Simulation summary

## Ge3Nb12Sb (Fm-3, no. 202), (111) facet
DFT (r2SCAN) results
specific surface energy: 1.89 J/m^2

## Hf3N12Sc8Ta (C2, no. 5), (13-3) facet
DFT (r2SCAN) results
specific surface energy: 1.53 J/m^2

## KNaCu6S4 (P-3m1), (0001) surface
r2SCAN+rVV10 results
specific surface energy: 0.27 J/m^2

## Cd2OSc2 (Fd-3m, no. 227), (110) facet
r2SCAN+rVV10 results
specific surface energy: 1.25 J/m^2

## AuO4PdZn2 (P2/m, no. 10), (101) facet
DFT (r2SCAN) results
remark: may be polar
specific surface energy: 1.04 J/m^2

## LaSb2Se6Y (P21/c, no. 14), (10-1) facet
DFT (r2SCAN) results
specific surface energy: 0.36 J/m^2

## AlGaMg2O5 (Ima2, no. 46), (110) facet
DFT (r2SCAN) results
remark: perhaps lowered by a distortion
specific surface energy: 1.62 J/m^2

## AsMnNi (Pnma, no. 62), (112) facet
DFT (r2SCAN) results
specific surface energy: 1.01 J/m^2